DFT results

Zn4SeS3 (space group P-43m), point defect Rh_{Zn}, an ordered alloy by DD-RSH-CAM → zero-phonon transition energy for hole capture by the q = -1 defect 2.62 eV, reorganization energy for hole capture by the q = -1 defect 0.45 eV, mean energy of the phonons coupled to hole capture by a centre of charge -1 23 meV, Huang–Rhys factor (lower bound) for hole capture in the -1 charge state 19.3, classical NMP hole-capture barrier (initial charge state -1) 2.59 eV, emission peak energy for radiative hole capture in charge state -1 2.17 eV
O_i in amorphous InGaZnO4 generated with a cooling rate of 270 K/ps, at a site where it rests at charge 0 as a peroxide ion, with O bonded to In at 2.15 Å, In at 2.21 Å, Zn at 2.36 Å, and O bonded to Zn at 1.99 Å, Zn at 2.12 Å by r²SCAN (remark: a learned potential made the glass; not checked against measurements, and a related check on crystals missed; a single hole may be bound too weakly; one site in one model; a lower form of another sort isn't counted) → effective correlation energy U -0.44 eV
ScF3(100) at its fivefold site, ligand transfer F* + Al(CH3)3 → CH3* + AlF(CH3)2, which hands CH3 to a top Sc atom (originally bonded to 5 F; already with 1 CH3 in place of as many F), 1.62 nm² cell by ωB97M-V//r2SCAN+rVV10 (remark: r2SCAN+rVV10 missed its lab check on barriers; a higher saddle may lie on the way; a lower path may exist; the barrier may be largely the molecule's release from another site; the saddle may be that of another motion) → barrier height measured from the adsorbed state 1.45 eV, transition-state energy relative to the separated reactants -0.42 eV, reverse activation barrier relative to the adsorbed products 0.34 eV, overall energy barrier, desorption included (largest energy rise from any state to any later state) 3.29 eV
HfO2 (space group Pca21), Al on Hf's site next to Al on Hf's site, charge -1, spin 1/2, about C1 symmetry, nucleus: Al with 6 O at 1.86 to 2.03 Å, part of the defect, 1.86 Å from the atom with the most spin by DD-PBE0 on HSE06 geometries (remark: this charge is never the stable one; the electron may be partly the host's own; the isotropic part lacks core polarization) → ²⁷Al isotropic hyperfine coupling constant -30.2 MHz, b(²⁷Al) = (A∥ − A_iso)/2 1.29 MHz
Si(100) slab with S surface coverage of 13.5 atoms per square nanometre, built from the bare p(2×2) surface with buckled dimers, removal of one surface atom as SiS(g), 1.18 nm² cell by HSE06//r2SCAN+rVV10 (remark: not checked against measurements; a rebuilt layer, which a real surface needn't reach; an upper bound) → energy of removal at the most favourable site found, using surface ligands where any are needed 4.63 eV
interstitial H atom near the interface of a Si3N4 layer on Si(111), 5.8 Å into the Si from interface 1, bonded to 2 Si at charge +1, bonded to 1 Si at charge -1 by HSE06 (remark: one site in one model; a metastable level; this method missed its lab check; includes rebonding) → vertical transition level relative to the Si valence band maximum, q = -1 → 0 0.32 eV, lattice relaxation energy following the vertical -1 → 0 transition 0.45 eV, ΔQ = (Σ mi ΔR_i²)^½ between charge states 0 and -1 5.1 amu^½ Å
NiO (100) surface, no adsorbates, reaction NiCl2(NH3)2* + 2 H* (on O) → Ni vacancy holding 2 H + NiCl2(NH3)2(g) at a top Ni atom (originally bonded to 5 O), 1.38 nm² cell by rev-vdW-DF2//r2SCAN+rVV10 (remark: not checked against measurements; another spin state is close in energy) → desorption energy (E_des) of the etch product 1.51 eV
zinc-blende GaP (space group F-43m), Mo on Ga's site, net spin 2 μB at charge +1 and 1 μB at charge 0 by HISS (remark: such values missed their lab check) → Eem for electron capture at q = +1 (vertical, if radiative) 1.35 eV, Franck-Condon photoionization energy for electron release from charge 0 1.55 eV, vertical emission energy for radiative hole capture at charge state 0 1.00 eV, vertical hole photoionization energy of the defect in charge state +1 1.19 eV
GaN with Si3N4 films on its polar faces, N atom (bonded to 2 Si at 1.73 to 1.74 Å and 1 Ga at 1.88 Å; 0.0 Å from the defect's centre; 1.1 Å into the amorphous Si3N4 from the interface at the Ga face (0001) of GaN) at an N dangling bond (backed by two Si and one Ga) (charge -1; 1.1 Å into the amorphous Si3N4 from the interface at the Ga face (0001) of GaN) in a stack by HSE06 ΔSCF (remark: atoms' shifts narrowly missed their lab check; one small model of the interface) → N 1s core-level shift relative to the same atom in the defect-free structure -2.32 eV
amorphous InZnO_x (In/Zn = 1/5), O atom (neighbours Zn at 1.88 Å (which has 4 O), Zn at 1.99 Å (5 O), Zn at 2.03 Å (5 O), Zn at 2.13 Å (5 O)), defect-free, quenched sample 4, 1 eV broadening, energy scale calibrated to ZnO's measured peak by LAK with a full core hole on r2SCAN geometries (remark: not checked against measurements; a learned potential made the glass) → O K-edge σ_abs at peak 1 of 3 0.88 Mb, σ_peak (O K-edge, 2nd of 3 peaks) 0.67 Mb, σ_abs at the 3rd of 3 O K-edge peaks 0.66 Mb
amorphous In-Ga-Zn oxide (In:Ga:Zn = 2:1:2), O atom (bonded to 1 In and 2 Zn; 3.96 Å from the defect) at interstitial H (charge -1; as a hydroxyl; nearest metals Zn at 2.4 Å, In at 2.5 Å, Zn at 2.7 Å, In at 2.9 Å and In at 3.0 Å) by r²SCAN (remark: not checked against measurements; a learned potential made the glass; it may ionize in a larger cell; metals trap two of the electrons, and in HSE06 such forms are almost never as stable as charge +1; without the cell's charged background, about 0.2 eV higher per unit of positive charge; with the core hole its sign may differ) → O 1s binding energy shift in the initial-state approximation, relative to the O mean in the pristine film -0.40 eV, O 1s binding energy shift in the initial-state approximation, relative to the same atom without the defect 0.05 eV
amorphous GaZnO_x (Ga/Zn = 5/1), Ga atom (neighbours O at 1.92, 1.94, 2.01 and 2.11 Å; H at 1.71 Å; nearest metal Ga at 2.85 Å; 1.71 Å from the defect) at interstitial H (charge -1; as H on metal; nearest metals Ga at 1.7 Å, Zn at 1.7 Å, Ga at 3.0 Å, Ga at 3.1 Å and Ga at 3.2 Å) by r²SCAN (remark: such values missed their lab check; a learned potential made the glass; usually not the lowest form at this charge; includes a lasting rearrangement of the glass) → gallium-71 quadrupolar coupling C_Q 16.4 MHz, asymmetry parameter of the nuclear quadrupole interaction 0.59